Q: What does PBEsol on r2SCAN geometries give for a knocked-on gallium atom in gallium nitride in No. 186 (wurtzite structure, bonded to 4 N, 192-atom cell at 0 K, kicked about 3° off [0001], 3° from pointing at a bonded neighbour, on a line that passes 0.1 Å from the N atom 1.9 Å ahead, one trajectory after a recoil of 42.8 eV) (remark: not checked against measurements)?
A: The total formation energy of the relaxed residual defects is 7.39 eV.

Q: What does r2SCAN meta-GGA give for interstitial Sb in zinc-blende GaP in F-43m (in the lowest form on its migration path) (remark: a rival form or path lies close; not checked against measurements)?
A: The lowest eigenvalue of the elastic dipole tensor in charge state +1, with the Fermi level at the VBM (positive for lattice expansion) is 12.1 eV, the second-largest principal value of the elastic dipole tensor Pij at q = +1 with the Fermi level at the valence band edge (positive sign for expansion) is 18.7 eV and the largest principal value of the elastic dipole tensor in charge state +1 with the Fermi level at the VBM (positive for lattice expansion) is 30.4 eV.

Q: What does r2SCAN meta-GGA give for a Ge dangling bond (backed by three Ge) with added H near the interface of GeO2 on Ge(001) (1.5 Å into the Ge from interface 2) (remark: one site in one model; shallow levels aren't counted; a lower structure may be missing)?
A: The defect charge stable across the Ge bandgap is 0.00 e.

Task: estimate the HSE06 on r2SCAN geometries result for a Zn atom (bonded to 4 O; 2.13 Å from the defect) at an O vacancy (charge +2; the missing O was bonded to 1 Ga and 3 Zn; nearest metals Zn at 2.0 Å, Zn at 2.1 Å, Zn at 2.1 Å, Ga at 2.5 Å and Zn at 3.2 Å) in amorphous mixed oxide of indium, gallium and zinc in the atomic proportions 1:3:6 (remark: such values missed their lab check; a learned potential made the glass).
Answer: zinc-67 quadrupolar coupling C_Q -13.3 MHz

Q: What does DLPNO-CCSD(T)/CBS//B3LYP-D4 plus ωB97M-V/SMD solvation give for neutral aqueous hydrolysis of In(OH)2(H2O)–PH2 (a cluster mimicking InP) at the In–P bond (no further explicit waters, etchant at 1 mol/L, hydrolysis) (remark: this method missed its lab check; includes the metal's uptake of water; the metal may hold too few waters)?
A: The Gibbs energy of the first transition state relative to the separated reactants, 2 H transfers, 25 °C is 113.5 kJ/mol, the ΔG(separated reactants → intermediate) at 25 °C (bond intact, no new groups on the metal other than aqua ligands) is 38.3 kJ/mol and the G(TS2) − G(separated reactants) for the In–P bond-breaking step at 25 °C is 49.8 kJ/mol.

Task: estimate the r2SCAN meta-GGA result for Hf0.5Zr0.5O2:(Sc,Mo) in the polar Pca2₁ phase, on 12.5% and 6.25% of cation sites respectively (stress-free, one quasi-random Hf13Zr13Sc4Mo2O64 cell).
Answer: mean static dielectric constant at fixed strain 25.5, static dielectric constant for E ∥ a (long axis), clamped cell 20.6, clamped static relative permittivity along b 27.9 and εcc(0) at fixed strain, c being the polar axis 28.1

Task: estimate the binary-encounter-Bethe (BEB) theory on G0W0 levels//ωB97X-D3(BJ) result for gaseous GeCl3(OiPr) (name: trichloro(isopropoxy)germane) (remark: not checked against measurements).
Answer: ⟨σ_ion v⟩ for Maxwellian electrons at kT_e = 2 eV 3e-16 m³/s, ⟨σ_ion v⟩ for Maxwellian electrons at kT_e = 3 eV 3.2e-15 m³/s, ⟨σ_ion v⟩ for Maxwellian electrons at kT_e = 5 eV 2.6e-14 m³/s and ⟨σ_ion v⟩ for Maxwellian electrons at kT_e = 10 eV 1.5e-13 m³/s

Task: estimate the TASK result for In_P near the interface of pseudomorphic In0.5Ga0.5As on InP(001) (2.1 Å into the InP from interface 1, at a site bonded to 4 In) (remark: one site in one model; one charge is only metastable; the same calculation in HSE06 missed its lab check).
Answer: Et − Ev (+2/+1), In0.5Ga0.5As -0.26 eV and Et − Ev (-1/-2), In0.5Ga0.5As 0.89 eV

Task: estimate the r2SCAN molecular dynamics result for one impact of a neutral 5 eV F atom on F-bearing amorphous SiO2, rearranged (incident along the normal, on a line that passes 0.56 Å from F 1.4 Å below the top and 0.92 Å from Si 2.3 Å below the top, slab at 0 K, depths below the host's highest atom, negative above it) (remark: one trajectory, not a mean; a learned potential made the glass).
Answer: depth z of the projectile 88.6 fs into the simulation 1.11 Å, depth z of the projectile 112.6 fs into the simulation 1.31 Å, depth z of the projectile 154.5 fs into the simulation 0.98 Å and depth z of the projectile 196.5 fs into the simulation 1.13 Å

Q: What does DFT (PBEsol) give for the band of the antisymmetric N-H stretch of weakly hydrogen-bonded NH2 bonded to Si (3 modes per cell) at the reacting site before the step N-H* + Mo(NtBu)2(NMe2)2 → N-Mo(NtBu)2(NMe2)* + HNMe2 on (0001) face of beta-Si3N4 carrying 6.0 NH2 sites and 6.0 NH sites per nm² (1.5 nm² cell) (remark: not checked against measurements)?
A: The integrated IR absorption intensity per cell, polarised along the surface normal is 23 km/mol.

Q: What does PBEsol with a finer k-mesh on r2SCAN+rVV10 geometries give for a shorted capacitor of polar (Pca21) ZrO2 (001) between Mo(110) electrodes (8 cation planes thick, bcc Mo strained to fit the film, abrupt single-domain model, polarization counted from cubic fluorite, with 1 O added for each outermost cation at its top interface, polarized away from the top interface) (remark: the same calculation in HSE06 missed its lab check)?
A: The conduction-band offset from the electrode Fermi level (P away from the interface) is 1.38 eV, the electron barrier height for polarization directed toward the interface is 1.19 eV, the hole Schottky barrier height with polarization pointing away from the interface is 2.46 eV and the depth of the valence-band maximum below the electrode Fermi level (P toward the interface) is 2.65 eV.

Task: estimate the B3LYP-D4/C-PCM result for the first intermediate in H3PO4-induced Si–O bond rupture in water for a Si(OSiH3)(OH)2–OSiH3 cluster representing SiO2 (4 further explicit waters, etchant at 1 mol/L, associative path; at this point: adduct).
Answer: Si(central)–O(leaving) bond length 1.734 Å

Q: What does r2SCAN+rVV10 give for wurtzite-structure Al0.67Sc0.33N containing 2.08 at.% zinc and 2.08 at.% silicon relative to total cations (stress-free, one quasi-random Al30Sc16SiZnN48 cell, uniform polarization reversal through the layered hexagonal structure) (remark: this method missed its lab check; real films switch at far lower fields)?
A: The forward-switching intrinsic Ec, from the steepest gradient of the energy–polarization path is 12.6 MV/cm and the Ec,int from the path's maximum slope, backward direction is 11.9 MV/cm.

Q: What does harmonic transition-state theory on r2SCAN+rVV10//rev-vdW-DF2 give for the RhCl3* → RhCl2* + Cl* elementary reaction on Si-terminated MnP-type RhSi ((011) facet, axes b < a < c) with an H precoverage of 15.2 per nm² (1.58 nm² cell) (remark: the same calculation in rev-vdW-DF2 missed its lab check on clean surfaces' barriers; the saddle has no imaginary mode on a rigid slab; may be too fast, as any rise to the separated fragments isn't counted)?
A: The log₁₀ of the reaction probability per gas-surface collision at 300 °C, without blocking by the layer is 0.0.

Task: estimate the HSE06 hybrid DFT result for Ga vacancy point defect near the junction of GaN(0001) and Al0.5Ga0.5N lattice-coherent with it in the plane (6.2 Å into the GaN from interface 1, the Ga face, (0001), of GaN against Al0.5Ga0.5N, at a site bonded to 4 N) (remark: one site in one model; this method missed its lab check).
Answer: vertical transition level relative to the valence band maximum of GaN, q = -1 → -2 2.43 eV, lattice relaxation energy following the vertical -1 → -2 transition 0.60 eV, vertical transition level relative to the valence band maximum of GaN, q = -2 → -1 1.29 eV, lattice relaxation energy following the vertical -2 → -1 transition 0.54 eV and mass-weighted displacement ΔQ between charge states -1 and -2 1.8 amu^½ Å

Task: estimate the optB86b-vdW result for antiparallel (AP) GaSe-type AlS on HfS2, stacked AbC AccA from bottom to top (sites lettered from the bottom, anions in capitals, strained to a common lattice) (remark: not checked against measurements).
Answer: calculated E_gap 0.97 eV

Q: What does r2SCAN ΔSCF on r2SCAN+rVV10 geometries give for an O atom (in C4H10GaO3; bonded to C and O) of the adsorbed product of the step O-GaEt2* + O3 → O-GaEt(CH2CH2-OOOH)* (earlier: GaEt3 binds at O-H and loses Et as C2H6) on hydroxylated β-Ga2O3(010) surface with 5.8 terminal and 5.8 bridging OH groups per nm² (coverage 0.73 per nm²) (remark: not checked against measurements; the product may have lower forms)?
A: The O 1s initial-state shift vs O bound to O in gaseous O3 is -0.90 eV.

Q: What does TASK give for a Ga vacancy near the interface of HfO2 on GaAs(110) (1.1 Å into the GaAs from interface 2, the lower (110) face of GaAs against HfO2, at a site bonded to 3 As + 1 O) (remark: one site in one model; a metastable level in HSE06; includes a wider rearrangement of the stack; not converged with the cell's size; the same calculation in HSE06 missed its lab check)?
A: The Et − Ev (-2/-3), GaAs is 0.15 eV.

Task: estimate the ωB97X-D3(BJ) result for the homogeneous gas-phase protolytic reaction between HfH(CH3O)3 and H2 producing HfH2(CH3O)2 and CH3OH.
Answer: length of the reacting Hf–O bond in the first reactant 1.92 Å, Hf–O Mayer bond order in the first reactant (reacting bond) 1.02, Hirshfeld charge of Hf in the first reactant 0.79 e, length of the reacting H–H bond in the second reactant 0.76 Å and H-H Mayer bond order (reacting bond, second reactant) 1.00

Task: estimate the rev-vdW-DF2 result for the AlH(N(CH3)2)2 adsorbate on the aluminum-terminated Ni2Al3 (10-11) surface (remark: this method missed its lab check).
Answer: ΔE_ads (negative for stable adsorption) -3.22 eV and ΔE_form (ref. Al(s), CH4(g), NH3(g), H2(g)) 0.43 eV

Q: What does HSE06 on r2SCAN geometries give for a Ga atom (bonded to 5 O; 3.15 Å from the defect) at an O vacancy with two H 3.6 and 3.9 Å away (charge +2; as one H on metal and a hydroxyl; the missing O was bonded to 1 In and 3 Zn; the metals nearest to the vacant site are Zn at 1.7 Å, Zn at 2.2 Å, Zn at 2.2 Å, In at 2.5 Å and Zn at 3.0 Å) in amorphous mixed oxide of indium, gallium and zinc in the atomic proportions 2:1:3 (remark: such values missed their lab check; a learned potential made the glass)?
A: The ⁷¹Ga quadrupole coupling constant (C_Q) is 7.8 MHz.

Q: What does binary-encounter-Bethe (BEB) theory on G0W0 levels//ωB97X-D3(BJ) give for gaseous AlCl2(StBu) (name: (tert-butanethiolato)dichloroaluminium) (remark: not checked against measurements)?
A: The total electron-impact ionization cross section at 70 eV is 24.7 Å², the total electron-impact ionization cross section at 100 eV is 23.6 Å², the total electron-impact ionization cross section at 200 eV is 18.1 Å², the total electron-impact ionization cross section at 500 eV is 10.3 Å² and the total electron-impact ionization cross section at 1000 eV is 6.18 Å².

Q: What does r2SCAN+rVV10 give for one H2O molecule in Nb2O5 in non-crystalline form (at one cell's bottleneck, in a ring of 8 Nb and 8 O atoms, centred 2.13 Å from the nearest atom of the undisturbed glass, closest contact H to O 1.68 Å) (remark: not checked against measurements; a learned potential made the glass; for the intact gas, which may also react with the glass; the energy may include a settling of the glass; a lower path may be missing)?
A: The Ea for permeation (highest transition state on the easiest route through the glass vs. the free gas) is 0.06 eV, the diffusion activation energy ED (maximum along the most favourable pathway through the glass, measured from the most stable site) is 1.54 eV and the zero-point vibrational energy correction to the permeation barrier height is 0.10 eV.

Q: What does r2SCAN with half a core hole give for an O atom (neighbours Ga at 1.89 Å (which has 4 O), Ga at 1.96 Å (4 O), Ga at 1.98 Å (4 O), Zn at 2.19 Å (4 O); 3.83 Å from the defect) at an O vacancy (charge +2; the missing O was bonded to 3 Ga; nearest metals Ga at 2.4 Å, Ga at 2.8 Å, Ga at 2.9 Å, Ga at 3.2 Å and Ga at 3.3 Å) in amorphous mixed oxide of indium, gallium and zinc in the atomic proportions 1:4:1 (1 eV broadening, energy scale calibrated to ZnO's measured peak) (remark: not checked against measurements; a learned potential made the glass; includes a lasting rearrangement of the glass)?
A: The O K-edge absorption intensity at the top of peak 1 of 3 (as a cross section) is 1.56 Mb, the O K-edge XANES peak height (absolute cross section, 2nd of 3 peaks) is 1.28 Mb and the O K-edge absorption cross section at the 3rd of 3 peaks is 0.36 Mb.

Q: What does HSE06 hybrid DFT give for O at an interstitial site in a-InGaZnO4 (at a site where it rests at charge 0 as a peroxide ion, with O bonded to Ga at 1.87 Å, Zn at 2.24 Å, and O bonded to Zn at 2.02 Å, Zn at 2.17 Å, In at 2.31 Å) (remark: a learned potential made the glass; not checked against measurements, and a related check on crystals missed; a single hole may be bound too weakly; one site in one model; includes a lasting rearrangement of the glass)?
A: The trap depth Ec − Et (-/0) is 0.67 eV and the trap level Et − Ev (-/0) is 1.98 eV.

Q: What does r2SCAN meta-GGA give for Sc on Al's site next to a vacancy of N in wurtzite AlN in P63mc (charge +1) (remark: such values missed their lab check, which had only other elements)?
A: The Al 2p ΔBE (initial state, defective minus perfect crystal, 3-atom average at 2.4 Å from the defect center) is 1.02 eV and the Al 2p ΔBE (initial state, defective minus perfect crystal, 2-atom average at 3.3 Å from the defect center) is 0.45 eV.

Task: estimate the PBEsol ΔSCF on r2SCAN+rVV10 geometries result for a Cl atom (in Cl3Ti; bonded to Ti; Cl-Ti 2.27 Å) of the adsorbed product of the step TiCl4 → TiCl3* + Cl* on bare MgO(100) (coverage 0.71 per nm²) (remark: its lab check passed, but had no case like this; the product may have lower forms).
Answer: binding energy Eb of the chlorine 2p3/2 level with respect to the vacuum level of the surface without adsorbates (calibrated to one measured line) 202.76 eV

Q: What does binary-encounter-Bethe (BEB) theory on G0W0 levels//ωB97X-D3(BJ) give for gaseous SiHF3 (name: trifluorosilane) (remark: not checked against measurements)?
A: The total electron-impact ionization cross section at 200 eV is 5.41 Å², the total electron-impact ionization cross section at 500 eV is 3.55 Å² and the total electron-impact ionization cross section at 1000 eV is 2.25 Å².

Task: estimate the rev-vdW-DF2 result for an ordered monolayer of the alkyne C12H5F17 (R-C≡CH → RCC* + ½ H2, R = 1H,1H,2H,2H-perfluorodecyl) on pristine (0001) facet of Co (3.17 molecules per nm², 1 per cell) (remark: not checked against measurements).
Answer: per-molecule reaction energy ΔEr (from the uncoated surface and gaseous reactant, ΔEr < 0 favorable) -2.83 eV, reaction energy per unit area relative to the uncoated surface and gas-phase molecules (negative = favorable) -9.0 eV/nm² and work function of the unfunctionalized surface 5.23 eV

Q: What does r2SCAN meta-GGA give for a pair made of substitutional C and substitutional As in germanium-I (net spin 0 μB at charge +1 and 1 μB at charge 0) (remark: a lower electronic state was found; the pair isn't bound at some charges; such values missed their lab check)?
A: The reorganisation energy λ for q = +1, starting at the q = 0 equilibrium geometry is 0.48 eV, the Huang–Rhys factor on the q = +1 potential energy surface, starting from the q = 0 structure is 20, the effective phonon energy ħΩ in charge state +1, along the +1/0 configuration coordinate is 25 meV and the effective phonon energy ħΩ in charge state 0, along the +1/0 configuration coordinate is 13 meV.

Q: What does r2SCAN meta-GGA give for an O atom (bonded to 4 In; 3.57 Å from the defect) at two interstitial H from a split H2 (charge 0; as one H on metal and a hydroxyl; the metals nearest to either H are In at 1.8 Å, Zn at 2.3 Å, Zn at 2.4 Å, In at 2.8 Å and In at 2.8 Å) in amorphous indium-zinc oxide (5:1 In:Zn) (remark: such values missed their lab check; a learned potential made the glass)?
A: The C_Q(¹⁷O) is 3.39 MHz and the EFG asymmetry parameter η is 0.46.

Q: What does HSE06 hybrid DFT give for Mn on Al's site in zinc-blende AlAs in F-43m (in its lowest form at each charge) (remark: not checked against measurements)?
A: The V_rel (q = 0) is 4.2 Å3, the rate of change of formation energy with (001) in-plane biaxial tensile strain at charge 0 is -21 meV/%, the strain derivative of the defect formation energy for uniaxial stress along [110] (tensile strain positive), charge state 0, minimum over defect orientations is -32 meV/% and the maximum ∂E_form/∂ε over orientations, uniaxial tension along [110] with lateral relaxation, charge state 0 is 12 meV/%.